At the r²SCAN level, the (10$\bar{1}$1) LuYO$_3$ surface (P3m1, #156) shows a surface energy of 1.3 J/m². At the r²SCAN+rVV10 level, the (103) surface of SrCu2As2 (I4/mmm) shows a surface energy of 0.6 J/m². At the r²SCAN level, the (10$\bar{1}$2) BaAu$_4$Zn$_6$ surface (P$\bar{6}$m2, #187) shows a surface energy of 0.9 J/m². According to r²SCAN, the (0001) SrAl$_2$Sb$_2$O$_7$ surface (R32, #155) (remark: may be polar) has a surface energy of 1.9 J/m². According to r²SCAN, the (3 1 0) ScMo surface (Pm$\bar{3}$m, #221) (remark: perhaps lowered by a distortion) has a surface energy of 1.1 J/m². According to r²SCAN, the (3$\bar{1}$$\bar{2}$1) Ta$_8$Rh surface (R$\bar{3}$, #148) has a surface energy of 2.8 J/m². According to r²SCAN, the (0 2 1) Sc$_3$BO$_6$ surface (Cmc2$_1$, #36) has a surface energy of 1.1 J/m². At the r²SCAN level, the (0 0 1) MgSe$_2$O$_5$ surface (Pbcn, #60) shows a surface energy of 0.3 J/m². At the r²SCAN level, the (111) surface of VCuAl2 (P4/mmm) shows a surface energy of 1.7 J/m². At the r²SCAN level, the (10$\bar{1}$7) ilmenite CdTiO$_3$ surface (R$\bar{3}$, #148) shows a surface energy of 0.9 J/m². According to r²SCAN, the (2 0 1) Co$_5$Os$_{11}$ surface (P4/mmm, #123) has a surface energy of 2.9 J/m². At the r²SCAN+rVV10 level, the (331) surface of Sc2RuAu (Fm-3m) shows a surface energy of 1.8 J/m². According to GGA-PBEsol, the (310) surface of Y2MgGe2 (P4/mbm) has a surface energy of 1.3 J/m². At the r²SCAN level, the (0 0 1) Dion–Jacobson perovskite RbSr$_2$Nb$_3$O$_{10}$ surface shows a surface energy of 0.2 J/m². At the r²SCAN level, the (21-31) surface of HfZr3 (P63/mmc) shows a surface energy of 1.9 J/m². At the r²SCAN+rVV10 level, the (0 1 0) CsKSnBi surface (Pbcm, #57) shows a surface energy of 0.3 J/m². At the GGA-PBEsol level, the (1 1 1) NdIr$_2$ surface (Fd$\bar{3}$m, #227) shows a surface energy of 2.1 J/m². According to r²SCAN, the (2 1 1) Mn$_3$Ni$_{12}$Sb surface (Im$\bar{3}$m, #229) has a surface energy of 2.2 J/m². According to r²SCAN+U+rVV10, the (021) surface of NiPt3O6 (Cmmm) has a surface energy of 1.6 J/m². At the r²SCAN level, the (100) surface of Ag2ZnScF7 (Imm2) shows a surface energy of 0.7 J/m². At the r²SCAN level, the (0 1 2) Ba$_4$SbCl$_5$ surface (Pmn2$_1$, #31) (remark: perhaps lowered by a distortion) shows a surface energy of 0.4 J/m². According to r²SCAN+rVV10, the (1 1 0) SrCu surface (Pm$\bar{3}$m, #221) has a surface energy of 0.6 J/m². At the r²SCAN+rVV10 level, the (0001) Hf$_2$CS MAX phase surface shows a surface energy of 1.9 J/m². According to r²SCAN, the (2 1 0) Be$_8$Sn$_7$SiAs$_{12}$P$_4$ surface (P1, #1) has a surface energy of 0.9 J/m².